DFT results

When BaOsO3 [Pm-3m, no. 221] (at 16 GPa) is calculated with r²SCAN+SOC, the DOS within ~0.2 eV of E_F is 0.593 states/eV per atom.

When Ti3Pt4 [I4/mmm, no. 139] (+1.6% uniaxial strain along [100], other dimensions held) is calculated with r²SCAN+SOC, the DOS within ~0.2 eV of E_F is 0.704 states/eV per atom.

We ran r²SCAN on TiMo4 [R-3m] and found that its DOS within ~0.2 eV of E_F is 0.492 states/eV per atom.

We ran HSE06 on Co2AlSi [Fm-3m] (+0.8% biaxial strain in the (110) plane) and found that its DOS within ~0.2 eV of E_F is 0.198 states/eV per atom, its spin polarization near the Fermi level is 24.74 %, its largest local magnetic moment (spin contribution) is 0.929 Bohr magnetons, its strain-induced change in total energy is 1.769 meV atom⁻¹ and its average in-plane stress (tensile positive) is 3.081 GPa.